Simulation summary

Calculations on the reaction Hf-O + H2 → Hf-H + H-O of one molecule with one Hf-O bond in vitreous HfSiO4 (single site chosen for a low-energy TS and product: bond length 1.94 Å, Hf under attack bound to 7 O, departing O bound to 2 Hf with a bond angle of 122°) with PBE0-D3(BJ) on r²SCAN+rVV10 geometries (remark: a learned potential made the glass; the attacked bond doesn't fully break) yield a calculated Γ-point band gap of the cell at the transition state of 6.90 eV and a calculated product-state energy gap of the cell at the Gamma point of 6.66 eV.

With CCSD(T)//ωB97X-D3(BJ), we obtain for the gas-phase reaction MoOF4 + cyclo[NHSiH2NHSiH2] → MoO(NHSiH2NHSiH2F)F3 (second reactant: a molecular model of a silazane ring of two Si; surface modeled: silicon nitride) (remark: not checked against measurements; a structure keeps a stray imaginary mode; its basis overbinds saddles with such heavy atoms, so the barrier is probably too low) an enthalpy of activation at 298 K (singlet pathway, from separated reactants) of -50.3 kJ/mol.

With CCSD(T)//ωB97X-D3(BJ), we obtain for gaseous SiH(NHMe) (name: hydrido(methylamido)silicon) (remark: not checked against measurements) an ionization energy without geometry relaxation of 8.68 eV and a first adiabatic ionization energy of 8.27 eV.

With r²SCAN+rVV10, we obtain for one Cr atom on free-standing pristine monolayer 1H-MoSe2 (at the transition state for passing through) an energy required to deform the sheet of 4.35 eV.

With a collision-limit estimate on CCSD(T)//PBE0-D3(BJ), we obtain for the gas-phase reaction GaCl2(NMe2) → GaCl2 + NMe2 (remark: not checked against measurements) an upper limit of log10 k∞ (k∞ in s⁻¹) at 200 °C of -16.0, an upper limit of log10 k∞ (k∞ in s⁻¹) at 300 °C of -9.8 and an upper limit of log10 k∞ (k∞ in s⁻¹) at 400 °C of -5.5.

Calculations on the reaction O-H* + Hf(NMe2)4 → O-Hf(NMe2)3* + HNMe2 (Hf(NMe2)4 = tetrakis(dimethylamido)hafnium) at a full inhibitor layer of acetic acid (bound by AcOH + OH* → C2H3O2* + H2O; 3.4 per nm²) on a-WO3 surface (4.1 OH nm⁻²) representing the native oxide of tungsten (A = 1.46 nm², P = 10 Pa) with transition-state theory on HSE06-D3(BJ)//r²SCAN+rVV10 (remark: not checked against measurements; from a constrained structure, not a true saddle; its electronic state is in doubt; may be too low, as electrons probably enter the slab's coarsely sampled conduction band; one patch of a glass that a learned potential made; the true top may be higher; with estimated vibrations) yield a lg(r_net / s⁻¹) per site, competing pathways excluded, T = 150 °C of -2.7, a lg(r_net / s⁻¹) per site, competing pathways excluded, T = 250 °C of -3.2 and a lg(r_net / s⁻¹) per site, competing pathways excluded, T = 350 °C of -3.5.

Calculations on wurtzite-type AlN with lithium substituted on 12.5% and tantalum on 12.5% of the cation sites (stress-free, Al36Li6Ta6N48 SQS supercell, one configuration) with HSE06 (remark: the same calculation in r2SCAN+rVV10 missed its lab check) yield an electromechanical coupling coefficient k_t² of 10.2 %.

With rev-vdW-DF2, we obtain for the surface dissociation step CH2OH* + * → CHOH* + H* on Al/Rh-terminated RhAl(110) (remark: this method missed its lab check) an intrinsic activation energy of the surface step, from the adsorbed reactant of 0.65 eV.

With r2SCAN, we obtain for the O-C pair (O_{i}–C_{N}) in beta-N4Si3 (P6_3/m) (charge +1, Cs symmetry, atom: the defect's O, with 1 C and 1 Si as neighbours) an ω_E (stiffest axis, all other atoms clamped) of 1276 1/cm, an Einstein wavenumber along the intermediate principal axis (all other atoms fixed) of 439 1/cm and a lowest principal Einstein frequency of the atom with the rest of the lattice held fixed of 309 1/cm.

Calculations on theta-Al2Cu (I4/mcm) with r2SCAN (remark: not checked against measurements) yield a (ħω_p,a)² of 72.5 eV² and a cc component of the squared intraband plasma frequency, (ħω_p,cc)² of 82.8 eV².

Calculations on the extrinsic stacking fault on (111) in Si (Fd-3m) with HSE06 on r²SCAN geometries (remark: not checked against measurements) yield a planar fault energy of 41.5 mJ/m².

Calculations on the gas-phase reaction Ti(N(CH3)2)3Cp → Ti(CH3NCH2)(N(CH3)2)Cp + HN(CH3)2 with RPBE//PBE0-D3(BJ) (remark: not checked against measurements) yield an enthalpy of reaction at 298 K of 97.6 kJ/mol.

With RPA@PBEsol//r²SCAN+rVV10, we obtain for AlMe2Cl adsorbed on bare hexagonal La2O3(0001) (coverage 0.83 per nm², intact) (remark: not checked against measurements; counts from the monomer, though the vapour can be largely dimers) an E_ads (negative for stable adsorption) of -2.63 eV.

Calculations on the reaction O-H* + Ta(NMe2)5 → O-Ta(NMe2)4* + HNMe2 (first ligand exchange) on a-HfO2 surface, OH coverage 6.7 nm⁻² (periodic surface cell, 1.19 nm²) with rev-vdW-DF2//r²SCAN+rVV10 (remark: not checked against measurements; one patch of a glass that a learned potential made) yield an E(separated products) − E(separated reactants) of -1.24 eV, a reaction energy from separated reactants to separated products, best site found of -1.79 eV, an energy change from separated reactants to products still adsorbed on the surface of -1.35 eV and a ΔE_des of the gaseous product of 0.11 eV.

Calculations on Nb at the Mo(110)/Si-terminated 3C-SiC(111) coincidence interface (1 solute per 0.84 nm², 6:5 surface unit cell match, twist angle 19.5°, SiC strain 2.3% and 0.2%) with RPBE (remark: not checked against measurements; an idealized interface, with no sites tried inside the SiC) yield an impurity segregation energy from substitutional solution in bulk molybdenum, energetically most favourable site (negative if bound) of -0.25 eV.

Calculations on the gas-phase reaction ZrCl2(OH)2 → ZrCl2(OH) + OH with a collision-limit estimate on PBE0-D3(BJ) (remark: not checked against measurements) yield an upper limit of log10 k∞ (k∞ in s⁻¹) at 200 °C of -38.8, an upper limit of log10 k∞ (k∞ in s⁻¹) at 300 °C of -29.1 and an upper limit of log10 k∞ (k∞ in s⁻¹) at 400 °C of -22.2.